Computed values

| compound | system | functional | remark | result |
|---|---|---|---|---|
| solid In(dmap)2(Me) | molecular solid in P-1, primitive cell of 2 formula units, assumed to pack like the corresponding gallium compound | rev-vdW-DF2 | - | shortest intermolecular In-C contact 4.28 Å |
| a free-standing (001) film of 6 cation layers cut from tetragonal (P42/nmc) ZrO2 | indexed on a 3.6 × 3.6 × 5.2 Å cell, with 3 H2O taken up on each face per 26 Å² cell | r2SCAN+rVV10 | not checked against measurements; the film left that phase as it relaxed, and what it became depends on the search; some molecules are loosely bound and turn easily; sensitive to the arrangement of H | mean Bader charge of H2O bound to no cations (at the face with the lower vacuum level) 0.00 e; mean bond length of H2O bound to 1 cation (at the face with the lower vacuum level) 2.45 Å; mean Bader charge of H2O bound to 1 cation (at the face with the lower vacuum level) 0.01 e |